At the r2SCAN level, a neutral Y-on-Ga antisite (8-fold site) in Y2Pt4InGa3 (P-4m2) (30-atom cell) shows a density of states within about 0.4 eV of the Fermi level of 0.483 states/eV per atom.
According to HSE06, Sc<sub>4</sub>Sb<sub>3</sub>S (Cmmm) has a density of states within about 0.4 eV of the Fermi level of 0.271 states/eV per atom, a shear modulus (Hill average) of 47.47 GPa, a Young's modulus (Hill average) of 118.1 GPa, a Poisson's ratio (Hill average) of 0.244, a longitudinal speed of sound in a polycrystal of 5.221 km/s and a transverse speed of sound in a polycrystal of 3.039 km/s.
At the r2SCAN+SOC level, a C<sub>N</sub> center (site 1 of 3) in In<sub>2</sub>Al<sub>2</sub>N<sub>3</sub>P (Pm) (1 out of 12) shows a density of states within about 0.4 eV of the Fermi level of 0.123 states/eV per atom.
According to BEEF-vdW, Nb<sub>7</sub>Mo<sub>5</sub> (Cmmm) has a density of states within about 0.4 eV of the Fermi level of 0.857 states/eV per atom.
According to vdW-DF2, I substituting for Se (site 1 of 2) in Zr6C2NSe3 (C2/m) (1 in 9) has a density of states within about 0.4 eV of the Fermi level of 0.422 states/eV per atom.
According to HSE06, a Pt<sub>Mn</sub> center in MnAl<sub>6</sub> (Cmcm) (1 out of 6) has a density of states within about 0.4 eV of the Fermi level of 0.223 states/eV per atom.
According to AM05, a Sn<sub>Ge</sub> center in BaAl<sub>2</sub>Ge<sub>2</sub> (I4/mmm) (1 out of 10) has a density of states within about 0.4 eV of the Fermi level of 0.245 states/eV per atom.
According to PBEsol, a S<sub>O</sub> center in Li<sub>3</sub>SrNb<sub>4</sub>O<sub>12</sub> (Im-3) (1 out of 24) has a density of states within about 0.4 eV of the Fermi level of 0.163 states/eV per atom.